Calculated properties

At the DFT (r2SCAN) level, an O atom (bonded to 3 Ga; 3.05 Å from the defect) at an O vacancy with one H 2.6 Å away (charge -1; as H on metal; the missing O was bonded to 4 Ga; the metals nearest to the vacant site are Ga at 1.5 Å, Ga at 1.8 Å, Ga at 2.3 Å, Ga at 2.3 Å and Ga at 3.3 Å) in Ga2O3 in the amorphous state (remark: such values missed their lab check; a learned potential made the glass; metals trap two of the electrons) shows a quadrupole coupling C_Q of ¹⁷O of 4.94 MHz and a field-gradient asymmetry η of 0.26.
At the DFT (r2SCAN) level, the nitrogen–nitrogen complex (N_i–N_i) in 2H-AlN (charge -1, C1 symmetry, local vibrational mode: the highest of 3 found about its light atoms, mainly a stretch of N-N) (remark: the defect has a further local mode, which wasn't calculated) shows a share of the mode's kinetic energy (on one of the defect's two N) of 0.50, a share of the mode's kinetic energy (on the other of the defect's two N) of 0.48 and an angle of the motion from the c axis (for one of the defect's two N) of 33 degrees.
According to PBEsol on HSE06 geometries, the nitrogen–vacancy complex (N_O–V_Mg) in MgO (Fm-3m) (charge +1, spin 1, about Cs symmetry, nucleus: O with 6 Mg at 2.09 to 2.18 Å, 2.81 Å from the atom with the most spin, mean of 2 alike) has an isotropic ¹⁷O hyperfine coupling a of -0.97 MHz, an axial ¹⁷O hyperfine coupling b (A∥ = a + 2b) of -1.99 MHz, a quadrupole coupling eQVzz/h of ¹⁷O of 0.55 MHz and a net spin on the atom (in its Voronoi cell) of 0.022 electrons.
According to r2SCAN+rVV10, the reaction Si-H* + NiCp2 → Si-Ni(C5H5)* + CpH (ligand exchange on a hydrogen-ended surface) on Si(100)-(2×1), with one H on each dimer atom (1.18 nm² cell) (remark: not checked against measurements; a spin crossing wasn't calculated; its electronic state is in doubt) has an activation barrier (from the adsorbed state) of 0.78 eV, a transition-state energy (relative to the separated reactants) of 0.29 eV and a reverse barrier (from an intermediate) of 0.41 eV.
At the HISS level, interstitial F in amorphous In-Ga-Zn oxide (In:Ga:Zn = 3:1:1) (at a site where it rests at charge -1 as a fluoride ion, with F bonded to In at 2.20 Å, In at 2.25 Å, Zn at 2.26 Å, Fermi level at the conduction band minimum, against ½F2) (remark: a learned potential made the glass; not checked against measurements; one site in one model) shows a formation energy (charge -1) of -3.19 eV.
At the rev-vdW-DF2 level, the reaction Ir(cod)(Cp)* → Ir(Cp)* + cod* on Ir(111) precovered with 5.6 CO per nm² (1.61 nm² cell, cod: 1,5-cyclooctadiene) (remark: this method missed its lab check on clean surfaces' barriers; the barrier may be too high, as the path starts above the reactants' lowest state; DFT didn't follow the whole path) shows an activation barrier from the adsorbed reactant of 1.94 eV and an energy of the transition state relative to the gas-phase reactant of 0.81 eV.
According to HSE06//r2SCAN+rVV10, the removal of one surface atom as SiH4(g) on (11-20) face of 4H-SiC, initially bare, after uptake of 7.5 H per square nanometre (surface unit cell of 1.07 nm²) (remark: not checked against measurements; an upper bound) has a removal energy (at the easiest site found, with any ligands taken from the surface) of 7.39 eV.
At the r2SCAN on r2SCAN+rVV10 geometries level, reacted SiH3Cl (split into SiH3 (on Si and Ti) and Cl (on Ti)) on bare C54-TiSi2(001) (coverage 0.64 per nm²) (remark: the thin slab distorts; the surface is metastable, as it has a lower form; other products may be lower) shows a work function with the adsorbate of 4.27 eV.